Cs₄OI₂ [#139] by r²SCAN+rVV10 => minimum Cs–O interatomic distance 2.79 Å, minimum Cs–I interatomic distance 3.96 Å
TeS2 [R-3m] by r²SCAN+rVV10 => formation energy from the elements 0.09 eV atom⁻¹